DFT results

Sr2FeCuO4 in C2/m (at 4.5 GPa) was studied in SevenNet-l3i5 (machine-learned potential) (remark: doubtful: it relaxed to a cell whose proportions differ from the given one's by over 8%), where its atomic volume equals 14.2 A^3/atom.

Within HSE06+D3, cubic Ne in Fm-3m (remark: doubtful: two programs disagree under rVV10) is found to have an atomic volume of 18.1 A^3/atom.

rhombohedral Ti3IrNi3Si5 in R3m was studied in MACE-MPA-0 (machine-learned potential), where its atomic volume equals 14.9 A^3/atom.

triclinic CuFeBr2I2 in P1 (-1% equibiaxial strain in (010)) was studied in HSE06, where its atomic volume equals 36.4 A^3/atom.